First-principles data

amorphous In-Ga-Zn oxide (In:Ga:Zn = 1:4:1), O atom (neighbours Ga at 1.83 Å (which has 5 O), Ga at 1.93 Å (6 O), Zn at 2.10 Å (4 O), Ga at 2.12 Å (5 O); 3.88 Å from the defect) at an O vacancy (charge +2; the missing O was bonded to 1 In, 1 Ga and 1 Zn; nearest metals Zn at 2.2 Å, In at 2.4 Å, Ga at 2.7 Å, Ga at 3.2 Å and Ga at 3.8 Å) | LAK ΔSCF on r²SCAN geometries (remark: not checked against measurements; a learned potential made the glass; without the cell's charged background, about 0.2 eV higher per unit of positive charge) | O 1s core-level binding energy shift relative to the O average in the defect-free film 0.67 eV
(1-100) GaN capped with SiO2, O atom (bonded to 1 Si at 1.60 Å and 1 Ga at 1.84 Å with an angle of 130°; 5.0 Å from the defect's centre; 0.9 Å into the amorphous SiO2 from the interface) at an N vacancy (charge +1; 3.4 Å into the GaN from the interface) in a stack | PBEsol ΔSCF on HSE06 geometries (remark: atoms' shifts narrowly missed their lab check; one small model of the interface) | oxygen 1s binding energy minus its average over the interior of the amorphous SiO2 lacking the defect -0.72 eV | initial-state (IS) core-level shift ΔE_IS of O 1s, with the mean binding energy inside the defect-free amorphous SiO2 taken as zero 0.51 eV | O 1s final-state shift, referenced to the mean peak position in the interior of the pristine amorphous SiO2 -1.23 eV
stack of HfO2 (monoclinic, (010) orientation) between TiN(001) electrodes with its oxygen content raised by 3.7 atoms/nm², O atom (bonded to 1 Si at 1.69 Å and 3 Hf at 2.28 to 2.50 Å; bonded to the added Si; 4.2 Å into the monoclinic HfO2(010) from the electrode's outer plane) at Si on Hf's site (3.6 Å into the monoclinic HfO2(010) from the electrode's outer plane) in a stack | LAK ΔSCF on r²SCAN geometries (remark: atoms' shifts narrowly missed their lab check; one small model of the interface; includes a wider rearrangement of the stack) | O 1s binding energy shift with respect to the same atom without the defect 0.88 eV
amorphous In-Ga oxide (In:Ga = 2:1), O atom (neighbours In at 2.09 Å (which has 4 O), In at 2.11 Å (6 O), In at 2.29 Å (5 O), In at 2.49 Å (7 O); 2.86 Å from the defect) at an O vacancy holding two H (charge 0; as two H on metals; the missing O was bonded to 2 In and 2 Ga; nearest metals In at 1.9 Å, Ga at 2.1 Å, In at 2.1 Å, Ga at 2.9 Å and Ga at 3.4 Å) | LAK ΔSCF on r²SCAN geometries (remark: not checked against measurements; a learned potential made the glass; includes a lasting rearrangement of the glass) | O 1s core-level binding energy shift relative to the O average in the defect-free film -0.86 eV
monoclinic HfO2(001) on amorphous SiO2, O atom (bonded to 3 Hf at 2.02 to 2.07 Å; 2.3 Å from the defect's centre; 6.0 Å into the monoclinic HfO2 from the interface) at interstitial H (charge -1; 4.5 Å into the monoclinic HfO2 from the interface) in a stack | HSE06 ΔSCF (remark: atoms' shifts narrowly missed their lab check; one small model of the interface) | O 1s binding energy shift with respect to the same atom without the defect -0.20 eV
a-Al2O3/a-In3GaZn2O8 stack, O atom (bonded to 3 Al at 1.79 to 1.82 Å; 2.4 Å from the defect's centre; 5.0 Å into the amorphous Al2O3 from the interface) at an O vacancy (charge +2; 4.2 Å into the amorphous Al2O3 from the interface) in a stack | HSE06 ΔSCF (remark: atoms' shifts narrowly missed their lab check; one small model of the interface; includes a wider rearrangement of the stack; an unsure alignment) | oxygen 1s binding energy minus its average over the interior of the amorphous Al2O3 lacking the defect 1.06 eV
low-density amorphous InGaZnO4 (4.75 g/cm³), O atom (neighbours Zn at 1.96 Å (which has 4 O), In at 2.28 Å (5 O), In at 2.30 Å (6 O), In at 2.31 Å (3 O); 3.04 Å from the defect) at an O vacancy with one H 3.0 Å away (charge -1; as H on metal; the missing O was bonded to 2 In and 1 Zn; the metals nearest to the vacant site are In at 1.4 Å, In at 2.4 Å, Zn at 2.6 Å, Ga at 3.1 Å and In at 3.7 Å) | HSE06 ΔSCF on r²SCAN geometries (remark: not checked against measurements; a learned potential made the glass; metals trap two of the electrons, and in HSE06 such forms are almost never as stable as charge +1; without the cell's charged background, about 0.2 eV higher per unit of positive charge) | O 1s core-level binding energy shift relative to the O average in the defect-free film -0.92 eV
amorphous HfO2/monolayer MoS2 stack, O atom (bonded to 1 O at 1.46 Å and 3 Hf at 2.09 to 2.29 Å; 1.5 Å from the defect's centre; 2.4 Å into the amorphous HfO2 from the interface) at an O dangling bond (backed by three Hf) (charge +1; 1.5 Å into the amorphous HfO2 from the interface) in a stack | HSE06 ΔSCF on HSE06+D3(BJ) geometries (remark: atoms' shifts narrowly missed their lab check; one small model of the interface; the defect has rebonded away from its first site) | O 1s binding energy shift with respect to the same atom without the defect 3.52 eV
amorphous indium-zinc oxide (1:5 In:Zn), O atom (neighbours Zn at 1.94 Å (which has 4 O), Zn at 1.95 Å (3 O), Zn at 2.02 Å (4 O), Zn at 2.11 Å (4 O); 3.54 Å from the defect) at an O vacancy holding one H (charge -1; as H on metal; the missing O was bonded to 1 In and 3 Zn; nearest metals Zn at 1.9 Å, Zn at 2.0 Å, Zn at 2.1 Å, In at 2.6 Å and Zn at 3.1 Å) | r²SCAN ΔSCF (remark: not checked against measurements; a learned potential made the glass; metals trap two of the electrons, and in HSE06 such forms are almost never as stable as charge +1; without the cell's charged background, about 0.2 eV higher per unit of positive charge) | O 1s core-level binding energy shift relative to the O average in the defect-free film -0.30 eV
amorphous indium-gallium oxide (1:2 In:Ga), O atom (neighbours Ga at 1.86 Å (which has 4 O), Ga at 1.88 Å (4 O), In at 2.10 Å (6 O); 2.23 Å from the defect) at an O vacancy (charge 0; the missing O was bonded to 3 In and 1 Ga; nearest metals In at 1.7 Å, Ga at 2.1 Å, In at 2.3 Å, In at 2.4 Å and Ga at 3.0 Å) | HSE06 ΔSCF on r²SCAN geometries (remark: not checked against measurements; a learned potential made the glass) | O 1s core-level binding energy shift relative to the O average in the defect-free film 0.63 eV
W(110)/a-Al2O3/W(110) stack with 6.2 extra O atoms per nm², O atom (bonded to 1 Si at 1.66 Å and 3 Al at 1.96 to 2.05 Å; bonded to the added Si; 3.2 Å into the amorphous Al2O3 from the electrode's outer plane) at Si on Al's site (3.1 Å into the amorphous Al2O3 from the electrode's outer plane) in a stack | r²SCAN ΔSCF (remark: atoms' shifts narrowly missed their lab check; one small model of the interface; the stack has a lower, rebuilt form; includes a wider rearrangement of the stack; the shift's zero is unsure by a few tenths of an eV) | O 1s binding energy shift with respect to the average in defect-free amorphous Al2O3 at 3–5.5 Å from the metal 1.10 eV
corundum (Al2O3), Y–vacancy defect pair (Y_Al–V_O), charge 0, atom: O with 3 Al at 1.83 to 1.93 Å and 1 Y at 2.44 Å, 2.4 Å from the defect | HSE06 ΔSCF on r²SCAN geometries (remark: such values missed their lab check) | O 1s core-level shift relative to the perfect crystal -0.54 eV
amorphous In-Ga-Zn oxide (In:Ga:Zn = 1:1:4), O atom (of a hydroxyl; neighbours Zn at 1.98 Å (which has 3 O), Zn at 2.01 Å (4 O), Zn at 2.15 Å (5 O); H at 1.002 Å; 1.0 Å from the defect) at interstitial H (charge -1; as a hydroxyl; nearest metals Zn at 2.3 Å, Zn at 2.7 Å, Zn at 2.7 Å, Ga at 2.8 Å and In at 2.8 Å) | r²SCAN ΔSCF (remark: a learned potential made the glass; metals trap two of the electrons, and in HSE06 such forms are almost never as stable as charge +1; includes a lasting rearrangement of the glass; without the cell's charged background, about 0.2 eV higher per unit of positive charge) | O 1s core-level binding energy shift relative to the O average in the defect-free film 0.87 eV
adsorbate-free Co (0001) facet, O atom (bonded to H and O, and to Co of the surface) of intact adsorbed H2O2, adsorption density 1.19 nm⁻² | r²SCAN ΔSCF on r²SCAN+rVV10 geometries (remark: not checked against measurements; at best metastable, as a reacted form is lower) | O 1s core-level shift relative to O bonded to H and O in gas-phase H2O2 (adsorbate-free surface's work function added) -3.16 eV | initial-state part of the O 1s shift (relative to O bonded to H and O in gaseous H2O2, after adding the adsorbate-free surface's work function) 1.63 eV | final-state (screening) part of the O 1s shift (relative to O bonded to H and O in gaseous H2O2, after adding the adsorbate-free surface's work function) -4.79 eV
bare hexagonal La2O3(0001), O atom (in OH; bonded to H, and to 2 La of the surface; accepting an H bond from O) of reacted H2O2 (split into 2 × OH (on La)), coverage 0.83 per nm² | r²SCAN ΔSCF on r²SCAN+rVV10 geometries (remark: not checked against measurements; other products may be lower; a little less sure, as it converged slowly) | shift in oxygen 1s binding energy from that of oxygen bonded to hydrogen and oxygen in H2O2 vapor -5.73 eV | O 1s final-state shift referenced to the O bonded to O and H in H2O2(g) -2.58 eV
monoclinic HfO2 (P21/c), Lu–Li defect pair (Lu_Hf–Li_i), charge 0, atom: O with 1 Li at 1.81 Å, 2 Hf at 2.05 to 2.12 Å and 1 Lu at 2.21 Å, 1.8 Å from the defect | PBEsol ΔSCF on r²SCAN geometries (remark: such values missed their lab check) | O 1s binding energy shift with respect to the corresponding site in the pristine bulk -0.03 eV | ΔE_B(O 1s) relative to the perfect-crystal O site average -0.27 eV